First-principles data

hydroxylated monoclinic HfO2(-111), with 2.3 terminal OH and 2.3 bridging OH per nm², C atom (in C3NiO3; bonded to O and Ni; one of 2 alike) of the adsorbed product of the step Ni(CO)4 → Ni(CO)3* + CO, coverage 0.76 per nm² by r2SCAN ΔSCF on r2SCAN+rVV10 geometries (remark: not checked against measurements; the product may have lower forms) -> C 1s initial-state CLS relative to the C bonded to O and Ni in the free Ni(CO)₄ molecule -0.42 eV
Si₀.₅Ge₀.₅(100)-p(2×2) (clean, asymmetric-dimer model), C atom (bonded to 2 H, C and S) of intact adsorbed EtSH, adsorption density 0.82 nm⁻² by r2SCAN ΔSCF on r2SCAN+rVV10 geometries (remark: not checked against measurements; one random arrangement of the alloy) -> initial-state part of the C 1s shift (relative to C bonded to 2 H, C and S in gaseous EtSH) 1.38 eV
clean TiN(100), C atom (in C4H10O3P; bonded to 2 H and 2 C; one of 2 alike) of reacted BuPO3H2 (split into C4H10O3P (on Ti) and H (on Ti)), adsorption density 0.56 nm⁻² by r2SCAN ΔSCF on r2SCAN+rVV10 geometries (remark: not checked against measurements; other products may be lower) -> initial-state part of the C 1s shift (relative to C bonded to 2 H and 2 C in gaseous BuPO3H2, a mean over 2 such atoms, after adding the adsorbate-free surface's work function) -0.95 eV
adsorbate-free hexagonal La₂O₃(0001), C atom (in C2H6N; bonded to 3 H and N, and to La of the surface; C-N 1.45 Å, C-surface La 3.11 Å) of the adsorbed product of the step Hf(NMe2)4 → Hf(NMe2)3* + NMe2*, adsorption density 0.83 nm⁻² by r2SCAN ΔSCF on r2SCAN+rVV10 geometries (remark: not checked against measurements; the product may have lower forms) -> initial-state C 1s binding energy shift vs. C bonded to 3 H and N in gas-phase Hf(NMe2)4, mean of 8 such atoms 0.70 eV
hydroxylated wurtzite ZnO(10-10) with 3.0 terminal OH, 3.0 bridging OH and 3.0 H₂O per nm², C atom (in C2H3O2; bonded to 2 O and C) of reacted acetic acid (split into C2H3O2 (on Zn) and H (on O)), adsorption density 0.75 nm⁻² by r2SCAN ΔSCF on r2SCAN+rVV10 geometries (remark: not checked against measurements; other products may be lower) -> C 1s BE shift due to initial-state effects (ref. C bound to 2 O and C in AcOH vapour) -0.15 eV
pristine copper (100) substrate, C atom (bonded to H, 2 C and Hf; one of 5 alike) of intact adsorbed HfCp(NMe2)3, adsorption density 0.99 nm⁻² by r2SCAN ΔSCF on r2SCAN+rVV10 geometries (remark: not checked against measurements) -> initial-state part of the C 1s shift (relative to C bonded to H, 2 C and Hf in gaseous HfCp(NMe2)3, after adding the adsorbate-free surface's work function) 1.79 eV
bare cubic TaN(100), distorted, C atom (bonded to H, O and 2 C; one of 4 alike) of intact adsorbed Ti(OiPr)4, coverage 0.65 per nm² by r2SCAN ΔSCF on r2SCAN+rVV10 geometries (remark: not checked against measurements; the thin slab distorts; the surface is metastable, as it has a lower form; the slab is probably too thin, so it may be 0.4 eV off) -> initial-state part of the C 1s shift (relative to C bonded to H, O and 2 C in gaseous Ti(OiPr)4, after adding the adsorbate-free surface's work function) 0.76 eV
diamond-cubic Ge in Fd-3m, Bi on Ge's site next to C on Ge's site, at the measured lattice, charge +1, atom: C with 3 Ge at 2.08 Å and 1 Bi at 2.39 Å, part of the defect by r2SCAN ΔSCF (remark: such values missed their lab check; one k-point can split like atoms by about 0.3 eV) -> C 1s BE shift due to initial-state effects, relative to the C-on-Ge defect at q = 0 0.31 eV